Calculated properties

Within RPBE//r2SCAN+rVV10, the reaction 1/2 O2(g) → O(surface) on initially bare TiN(100), after adsorbing 8.4 O per nm² (0.71 nm² cell) (remark: not checked against measurements; a rebuilt layer, which a real surface needn't reach; the slab may be too thin) is found to have an average ΔE of reaction over the coverage range from zero to the present coverage of -2.91 eV and a mean ΔE_rxn from 5.6 nm⁻² up to this coverage of -2.87 eV. Within RPBE//r2SCAN+rVV10, the reaction H(surface) + 1/2 Cl2(g) → Cl(surface) + 1/2 H2(g) on Si0.5Ge0.5(100)-(2×1), with one H on each dimer atom, after replacing 3.3 H per nm² by Cl (1.23 nm² cell) (remark: r2SCAN+rVV10 missed its lab check on metals; one random arrangement of the alloy) is found to have an average ΔE of reaction over the coverage range from zero to the present coverage of -1.56 eV. Within rev-vdW-DF2//r2SCAN+rVV10, the reaction O(surface) + F2(g) → 2 F(surface) + 1/2 O2(g) on initially bare monoclinic ZrO2(-111), after replacing 5.3 O per nm² by 2 F each (1.33 nm² cell) (remark: not checked against measurements) is found to have an average ΔE of reaction over the coverage range from zero to the present coverage of -4.79 eV. The reaction OH(surface) + HF(g) → F(surface) + H2O(g) on hydroxylated anatase TiO2(001) [4.7 terminal OH nm⁻², 4.7 OH nm⁻² → F] (1.28 nm² cell) was studied in HSE06//r2SCAN+rVV10 (remark: not checked against measurements), where its average ΔE of reaction over the coverage range from zero to the present coverage equals -0.36 eV and its mean ΔE_rxn from 3.1 nm⁻² up to this coverage equals -0.24 eV. Within RPBE//r2SCAN+rVV10, the reaction OH(surface) + 1/2 F2(g) → F(surface) + 1/2 O2(g) + 1/2 H2(g) on restructured amorphous Al2O3 bearing OH groups, of which 5.4 per nm² have been replaced with fluorine (1.11 nm² cell) (remark: not checked against measurements; a rebuilt layer, which a real surface needn't reach; one patch of a glass that a learned potential made) is found to have an average ΔE of reaction over the coverage range from zero to the present coverage of -0.73 eV. Within r2SCAN+rVV10, the reaction Cl(g) → Cl(surface) on initially clean NiSi(010) (Pnma setting, b the shortest axis) after adsorption of 14.2 Cl/nm² (1.13 nm² cell) (remark: not checked against measurements; a rebuilt layer, which a real surface needn't reach; the starting surface has a lower form) is found to have an average ΔE of reaction over the coverage range from zero to the present coverage of -3.16 eV. Within r2SCAN+rVV10, the reaction H(surface) + HF(g) → F(surface) + H2(g) on H-terminated Si(111) (one H per top Si atom) with 0.9 H per nm² replaced by F (1.15 nm² cell) (remark: this method missed its lab check on metals) is found to have an average ΔE of reaction over the coverage range from zero to the present coverage of -1.03 eV. Within RPBE//r2SCAN+rVV10, the reaction OH(surface) + 1/2 Br2(g) → Br(surface) + 1/2 O2(g) + 1/2 H2(g) on hydroxylated β-Ga2O3(010), with 5.8 terminal OH and 5.8 bridging OH per nm², after replacing 8.7 OH per nm² by Br (1.37 nm² cell) (remark: not checked against measurements; a rebuilt layer, which a real surface needn't reach) is found to have an average ΔE of reaction over the coverage range from zero to the present coverage of 1.65 eV. The reaction F(g) → F(surface) on F-adsorbed Mo(110) (θ = 10.7 F/nm², initially adsorbate-free surface) (0.84 nm² cell) was studied in rev-vdW-DF2//r2SCAN+rVV10 (remark: r2SCAN+rVV10 missed its lab check), where its average ΔE of reaction over the coverage range from zero to the present coverage equals -5.19 eV. Within rev-vdW-DF2//r2SCAN+rVV10, the reaction H2S(g) → S(surface) + H2(g) on S-covered NiAl(110) at a coverage of 17.3 S atoms/nm², starting from the clean surface (0.92 nm² cell) (remark: r2SCAN+rVV10 missed its lab check; a rebuilt layer, which a real surface needn't reach; r2SCAN+rVV10's magnetism here may be an artefact) is found to have an average ΔE of reaction over the coverage range from zero to the present coverage of -1.11 eV. The reaction O(surface) + 1/2 S2(g) → S(surface) + 1/2 O2(g) on originally bare a-HfO2 slab with 0.8 S atoms/nm² substituted on O sites (1.20 nm² cell) was studied in HSE06//r2SCAN+rVV10 (remark: not checked against measurements; one patch of a glass that a learned potential made), where its average ΔE of reaction over the coverage range from zero to the present coverage equals 1.23 eV. Within HSE06//r2SCAN+rVV10, the reaction O(surface) + 1/2 S2(g) → S(surface) + 1/2 O2(g) on originally bare a-InGaZnO4 slab with 3.4 S atoms/nm² substituted on O sites (1.16 nm² cell) (remark: not checked against measurements; one patch of a glass that a learned potential made) is found to have an average ΔE of reaction over the coverage range from zero to the present coverage of 0.42 eV. The reaction H(g) → H(surface) on H-adsorbed Ru(0001) (θ = 5.3 H/nm², initially adsorbate-free surface) (0.76 nm² cell) was studied in RPBE//r2SCAN+rVV10 (remark: r2SCAN+rVV10 missed its lab check), where its average ΔE of reaction over the coverage range from zero to the present coverage equals -2.74 eV. The reaction F(g) → F(surface) on F-covered InP(110) at a coverage of 2.7 F atoms/nm², starting from the clean surface (1.47 nm² cell) was studied in RPBE//r2SCAN+rVV10 (remark: r2SCAN+rVV10 missed its lab check on metals; a rebuilt layer, which a real surface needn't reach), where its average ΔE of reaction over the coverage range from zero to the present coverage equals -4.11 eV. The reaction N(surface) + 3/2 F2(g) → 3 F(surface) + 1/2 N2(g) on F-substituted β-Si3N4(0001) (rearranged, initially clean, 0.7 N replaced per nm², 3 F per replaced N) (1.50 nm² cell) was studied in r2SCAN+rVV10 (remark: not checked against measurements; a rebuilt layer, which a real surface needn't reach; its edge-sharing tetrahedra may be unusually reactive), where its average ΔE of reaction over the coverage range from zero to the present coverage equals -15.78 eV. The reaction NH3(g) → N(surface) + 3/2 H2(g) on N-adsorbed Cu(110) (θ = 16.7 N/nm², initially adsorbate-free surface) (0.72 nm² cell) was studied in rev-vdW-DF2//r2SCAN+rVV10 (remark: r2SCAN+rVV10 missed its lab check; a rebuilt layer, which a real surface needn't reach; the slab may be too thin), where its average ΔE of reaction over the coverage range from zero to the present coverage equals 1.74 eV.